W3N5 [Cm] by r²SCAN => enthalpy of formation -0.49 eV atom⁻¹
ZnFe₃La₄Si₄ [P4̄2m, No. 111] by r²SCAN => enthalpy of formation -0.49 eV atom⁻¹
ScAs₃Se₆ [P6̄, No. 174] by r2SCAN+rVV10 => enthalpy of formation -0.51 eV atom⁻¹
Fe₃N₂S [Cmc2₁, No. 36] by r²SCAN => enthalpy of formation -0.22 eV atom⁻¹
Ti3O4 [Pmmm] by r2SCAN+U => enthalpy of formation -2.92 eV atom⁻¹
RuCrO₅ [P4/n, No. 85] by r2SCAN+rVV10 => enthalpy of formation -1.49 eV atom⁻¹
GaCO₃F [P2₁/c, No. 14] by r2SCAN+rVV10 => enthalpy of formation -1.94 eV atom⁻¹
Ti₂Si₂O₇ [P2₁/c, No. 14] by r2SCAN+U => enthalpy of formation -3.15 eV atom⁻¹
Cr₂Se₂S [Pna2₁, No. 33] by r2SCAN+rVV10 => enthalpy of formation -0.85 eV atom⁻¹
Zr₂PON [P4/nmm, No. 129] by r2SCAN+rVV10 => enthalpy of formation -2.04 eV atom⁻¹
PtMoS4 [P312] by r2SCAN+rVV10 => enthalpy of formation -0.70 eV atom⁻¹
UPaLiO₆ [C2/m, No. 12] by r²SCAN => enthalpy of formation -3.34 eV atom⁻¹
Y8MnFe4Sc2GaO24 [Cc] by r²SCAN => enthalpy of formation -3.11 eV atom⁻¹
InNi₃Co₂ [P2₁/m, No. 11] by r²SCAN => enthalpy of formation 0.06 eV atom⁻¹
Y₂Sr₂Se₅ [Pnma, No. 62] by r2SCAN+rVV10 => enthalpy of formation -2.28 eV atom⁻¹
CoFeTiGe [F4̄3m, No. 216] by r²SCAN => enthalpy of formation -0.38 eV atom⁻¹
TiGaN₂ [P2/m, No. 10] by r²SCAN => enthalpy of formation -0.86 eV atom⁻¹
NiBaO₂ [Cmcm, No. 63] by r2SCAN+U => enthalpy of formation -2.01 eV atom⁻¹
ZrLaO₂ [P3, No. 143] by r²SCAN => enthalpy of formation -2.96 eV atom⁻¹
BaAu3GaS4 [C2/m] by r²SCAN => enthalpy of formation -0.82 eV atom⁻¹
Ni₄Co₂B [P2/c, No. 13] by r²SCAN => enthalpy of formation -0.07 eV atom⁻¹
Pd₃RuP₅ [P2₁/c, No. 14] by r2SCAN+rVV10 => enthalpy of formation -0.42 eV atom⁻¹
Sn₂AlCuAs₄ [I4̄, No. 82] by r²SCAN => enthalpy of formation -0.23 eV atom⁻¹
Nb2Ge [Pnma], no spin by r²SCAN => enthalpy of formation -0.51 eV atom⁻¹